Compound, Symmetry, System, Theory, Electronic density of states near the Fermi level (within about 0.2 eV) [states/eV per atom]
Mg2RhAl3 (10-10), "P6_3/mmc, No. 194", 4.5 Å film, r²SCAN, 0.546